compound	case	method	remark	log10 of the unblocked reaction probability per gas-surface encounter at 300 °C (no blocking by the layer)
CH<sub>3</sub>OH(a) → CH<sub>2</sub>OH(a) + H(a) on Ru(10-15) precovered with 1.2 2,4-dimethylpentadienyl/nm²	1.69 nm² cell, dmpd: 2,4-dimethylpentadienyl	harmonic transition-state theory on rev-vdW-DF2	this method missed its lab check on clean surfaces' barriers; any barrier to entering the layer is left out	-0.2
the reaction Ir(C2H4)2(acac)* → Ir(C2H4)2* + acac* on Ir(111) precovered with 5.6 CO per nm²	1.61 nm² cell, acac: acetylacetonate	harmonic transition-state theory on RPBE//rev-vdW-DF2	DFT didn't follow the whole path; may be too fast, as any rise to the separated fragments isn't counted	-32.9
surface reaction MoO<sub>2</sub>Cl<sub>2</sub>_ads → MoOCl<sub>2</sub>_ads + O_ads on Mo(110) with 3.6 × 10¹⁴ cm⁻² of preadsorbed C<sub>2</sub>H<sub>5</sub>	cell cross-section 1.12 nm^2	harmonic transition-state theory on rev-vdW-DF2	this method missed its lab check on clean surfaces' barriers; the layer rearranges into a higher form than its reference, and a lower one may exist; may be too fast, as any rise to the separated fragments isn't counted	0.0
reaction Rh(hfac)(CO)2* → Rh(hfac)(CO)* + CO* on Rh(211) precovered with 5.6 NH per nm²	1.78 nm² cell, hfac: hexafluoroacetylacetonate	harmonic transition-state theory on RPBE//rev-vdW-DF2	may be too fast, as any rise to the separated fragments isn't counted	-9.8